{"compound": "B-Nb2O5", "space_group": "No. 15", "method": "hybrid DFT (HSE06)", "formation energy [eV atom⁻¹]": -2.73, "measured": "Nb2O5 (phase not stated): formation enthalpy = -1940 kJ/mol (298 K)"}
{"compound": "Ni7Cu5", "space_group": "No. 173", "system": "(0001) facet", "method": "DFT (r2SCAN)", "surface energy γ [J m⁻²]": 1.70}
{"compound": "Rh2SnSb2", "space_group": "No. 194", "method": "r2SCAN+rVV10", "density [g/cm3]": 9.19, "ΔE vs. competing phases [meV per atom]": 140, "atomisation energy per atom [eV atom⁻¹]": 4.53, "D(E_F) [per eV per atom]": 0.37}
{"compound": "Zn20Al19Sb3As20S18", "space_group": "No. 8", "method": "r2SCANh", "computed E_g [eV]": 1.41}